| formula | symmetry | system | method | remark | surface formation energy [J m⁻²] |
|---|---|---|---|---|---|
| Pd2InSb(001) | P2_1/c | 15.4 Å film | PET-MAD-S 1.6 (machine-learned potential) | - | 1.16 |
| CaPtAl2 | R3m | (11-20) surface, 8.6 Å film | DFT-r2SCAN | - | 1.23 |
| CoNi2Al4(0001) | R-3m | 6.5 Å film | DFT-HSE06 | doubtful: it includes the strain energy of another functional's geometry | 1.83 |
| ordered Cs0.5Rb0.5CdP(11-20) | P-3m1 | 11.0 Å film | DFT-r2SCAN | - | 0.43 |
| RuNi4 | I4/m | (110) surface, 7.9 Å film | DFT-r2SCAN | - | 2.69 |
| Hf4CN3(110) | P4/mmm | 6.8 Å film | HSE12s | doubtful: it includes the strain energy of another functional's geometry | 1.65 |
| TiSiC2 | P3m1 | (11-20) surface, 8.1 Å film | DFT-r2SCAN | - | 2.03 |
| CaMgYZn(110) | F-43m | 5.2 Å film | r²SCAN+SOC | - | 0.69 |